Q: What does r2SCAN ΔSCF on r2SCAN+rVV10 geometries give for a surface Ru atom (bonded to H and 9 Ru, and to C of the adsorbate; level with the adsorbate-free surface's top heavy atom; one of 2 alike) beside intact adsorbed NiCp2 on bare Ru(0001) (coverage 0.99 per nm²) (remark: its lab check passed, but had no case like this; partly dissociated, with a bond stretched by over 18%)?
A: The core-level Ru 3d5/2 binding energy (from the Fermi level, calibrated to one measured line) is 279.72 eV, the core-level Ru 3d5/2 binding-energy shift (relative to the substrate's own line) is -0.28 eV, the initial-state part of the Ru 3d5/2 shift (relative to the substrate's own line) is -0.24 eV and the final-state (screening) part of the Ru 3d5/2 shift (relative to the substrate's own line) is -0.04 eV.